Calculated properties

PBEsol run on wurtzite-stannite Cu2HgGeS4 [Pmn21], +2.25% biaxial strain in the (010) plane, other dimensions held finished: mean in-plane stress, positive in tension = 3.682 GPa
r2SCAN run on ordered In0.25Al0.75As0.125P0.125Sb0.75 [Cm, #8], -4.5% biaxial strain in the (001) plane, other dimensions held finished: mean in-plane stress, positive in tension = -7.525 GPa
PBEsol run on indium bismuthide (InBi) [P4/nmm, #129], +4.5% biaxial strain in the (100) plane finished: mean in-plane stress, positive in tension = 1.960 GPa
rev-vdW-DF2 run on MnS2 [P63mc], -2.4% biaxial strain in the (0001) plane finished: mean in-plane stress, positive in tension = -1.738 GPa
r2SCAN run on CoPd2Zn [P4mm, #99], +1.5% biaxial strain in the (001) plane finished: mean in-plane stress, positive in tension = 1.606 GPa
PBEsol run on Cd5Hg2STe6 [Cm], +2.4% biaxial strain in the (001) plane, other dimensions held finished: mean in-plane stress, positive in tension = 2.102 GPa
r2SCAN run on aluminum titanate (Al2TiO5) [Pnnm, #58], +3% biaxial strain in the (010) plane finished: mean in-plane stress, positive in tension = 8.006 GPa
r2SCAN run on Lu4CuIn3 [P4/mmm], +2.4% biaxial strain in the (001) plane, other dimensions held finished: mean in-plane stress, positive in tension = 3.148 GPa
PBEsol run on Pb5Se6Sn [P-3m1, #164], +3% biaxial strain in the (11-20) plane, other dimensions held finished: mean in-plane stress, positive in tension = 3.258 GPa
r2SCAN run on Au3Cu [Pm-3m], -2% biaxial strain in the (111) plane finished: mean in-plane stress, positive in tension = -4.015 GPa
r2SCAN run on Ni3Si4 [C2/m, #12], +2.4% biaxial strain in the (010) plane finished: mean in-plane stress, positive in tension = 6.285 GPa
LDA run on IrMnRhV [Pmmm, #47], +3% biaxial strain in the (001) plane finished: mean in-plane stress, positive in tension = 11.64 GPa
PBEsol run on ordered Ta0.1Nb0.9 [P4/mmm, #123], -1% biaxial strain in the (001) plane finished: mean in-plane stress, positive in tension = -2.409 GPa
LDA run on In5Ga3Te8 [Pm], +1.5% biaxial strain in the (001) plane, other dimensions held finished: mean in-plane stress, positive in tension = 1.494 GPa
r2SCAN run on Ba3SrTaNbO9 [P3m1], +3% biaxial strain in the (0001) plane finished: mean in-plane stress, positive in tension = 5.469 GPa
LDA run on L10 CoPt, +4.5% biaxial strain in the (001) plane finished: mean in-plane stress, positive in tension = 12.82 GPa